Computed values

PET-OMat-S (machine-learned potential) gives InPtRh2 (space group P4/mmm) a K_0 of 189 GPa.
PBEsol gives Pt3Zn5 (space group Cmmm) a K_0 of 175 GPa.
PBEsol gives Al3Cu2Pt (space group Cmmm) a K_0 of 155 GPa.
PET-MAD-S 1.6 (machine-learned potential) predicts that FrInTe2 (space group P63/mmc) has a K_0 of 29 GPa.
rVV10 gives ordered PtSe0.75S1.25 (space group Pm) a K_0 of 49 GPa.
HSE06 predicts that BaYPd2Al4 (space group Amm2) has a K_0 of 65 GPa.
SevenNet-0 (machine-learned potential) gives AlIn5Sb6 (space group R3) a K_0 of 38 GPa.
PBEsol gives Mg4O3Se (space group Pm-3m) a K_0 of 110 GPa.
PBEsol predicts that AsBaSb (space group P3m1) has a K_0 of 43 GPa.
PET-OMat-S (machine-learned potential) predicts that Cs2HgI (space group Cmcm) has a K_0 of 5 GPa.
PBEsol gives AgAu2Cs4Cu (space group Pmm2) a K_0 of 13 GPa.
PET-OMAD-S (machine-learned potential) gives HgPb3S3Se (space group Pmmm) a K_0 of 56 GPa.
PET-OMat-S (machine-learned potential) predicts that La2NiPd (space group P4/mmm) has a K_0 of 64 GPa.
PBEsol predicts that As2Ga5InP4 (space group P1) has a K_0 of 76 GPa.
MACE-MPA-0 (machine-learned potential) gives CoGa2Y (space group Cmcm) a K_0 of 86 GPa.
SevenNet-l3i5 (machine-learned potential) predicts that BPt6Y2 (space group Fm-3m) (remark: doubtful: the cell is unstable against strain in DFT) has a K_0 of 180 GPa.
PBEsol predicts that LiRhSiZr (space group F-43m) has a K_0 of 157 GPa.
MACE-MPA-0+D3(BJ) (machine-learned potential) gives Hf2N2Se (space group Immm) a K_0 of 114 GPa.
PBEsol gives Al3Cu2Pd (space group P4/mmm) a K_0 of 141 GPa.
PBEsol predicts that Al5N2As3 (space group Imm2) has a K_0 of 103 GPa.
PET-OMat-S (machine-learned potential) predicts that Ge2HgMgTe4 (space group P2/m) has a K_0 of 44 GPa.
r2SCAN gives Te2Zr (space group P21/m) a K_0 of 51 GPa.
SevenNet-0 (machine-learned potential) predicts that SeSnSrTe (space group Pmm2) has a K_0 of 29 GPa.
SevenNet-l3i5 (machine-learned potential) predicts that Ag3Ca2Ge4Mn (space group C222) has a K_0 of 61 GPa.